DFT results

When La6GeSb2 (Amm2) is calculated with r²SCAN+rVV10, the atomic volume is 32.0 Å3/atom.